| crystal | symmetry | case | theory | electron affinity [eV] |
|---|---|---|---|---|
| orthorhombic HgS$_3$Zn$_2$ | #43 | (132) slab, HgS3Zn2-terminated, with HgS3Zn2 beneath, from the bulk band edges | r2SCAN | 4.7 |